First-principles data

crystal; symmetry; system; theory; share of the density of states projected onto magnetic ions at the poorer gap edge in dynamical mean-field theory (0 if there is no gap or a wide band sets it) [%]
hexagonal MnCoGe; P6_3/mmc; double counting: fixed, kelvin: 600; PBEsol+DMFT at 600 K with a fixed double counting; 0.0